Calculated properties

With PBEsol on r2SCAN+rVV10 geometries, we obtain for a short-circuited Pt(110)/Hf<sub>0.5</sub>Zr<sub>0.5</sub>O<sub>2</sub>(001)/Pt(110) capacitor with a polar Pca2_1 film (8 cation layers, ordered cation arrangement, fcc platinum pseudomorphic to the film, single ferroelectric domain, abrupt junctions, P relative to centrosymmetric cubic fluorite) (remark: the same calculation in HSE06 missed its lab check; the electrode is strained by up to 5.7%; an electrode reconstructed) a hole barrier (interface that the polarization points toward) of 1.08 eV. With HSE06 band edges on the r2SCAN+rVV10 line-up, we obtain for an orthorhombic (Pca2_1) Hf<sub>0.5</sub>Zr<sub>0.5</sub>O<sub>2</sub>(001) ferroelectric capacitor with N-terminated VN(111) electrodes at zero bias (NaCl-type VN strained onto a cation-ordered film of 8 cation planes, sharp-interface monodomain model, polarization relative to the cubic CaF₂-type structure) (remark: this method missed its lab check; an electrode reconstructed; sensitive to spin) a hole barrier (interface that the polarization points toward) of 2.11 eV. Calculations on a short-circuited Pt(111)/HfO<sub>2</sub>(001)/Pt(111) capacitor with a polar Pca2_1 film (sharp-interface monodomain model, 8 cation planes, fcc Pt strained to the film's in-plane cell, cubic fluorite reference for P) with PBEsol on r2SCAN+rVV10 geometries (remark: the same calculation in HSE06 missed its lab check; the electrode is strained by up to 6.2%; an electrode reconstructed) yield a hole barrier (interface that the polarization points toward) of 1.25 eV.